Computed values

rVV10 run on SnHf2S6 (space group P-3m1), at 1 GPa finished: volume = 22 Å³ per atom
SevenNet-l3i5 (machine-learned potential) run on ZnCu2SiO4 (space group I-4) finished: volume = 12 Å³ per atom
EAM (force field) run on AuAgPt2Zr8 (space group I4/mmm), -2.4% biaxial strain in the (100) plane finished: volume = 21 Å³ per atom
LDA run on InVO2 (space group R-3m) (remark: doubtful) finished: volume = 12 Å³ per atom
PET-OMAD-S (machine-learned potential) run on Sc4SiSe3 (space group I4/mmm), +2% uniaxial strain along [100] finished: volume = 20 Å³ per atom
r2SCAN run on Sn2CdSe2Te (space group P3m1), +3% biaxial strain in the (0001) plane finished: volume = 28 Å³ per atom
PET-OMAD-S (machine-learned potential) run on CuIn2AsTe2 (space group I-4m2) finished: volume = 29 Å³ per atom
vdW-DF3-opt2 run on Ti3MoSi2 (space group Fmm2) finished: volume = 15 Å³ per atom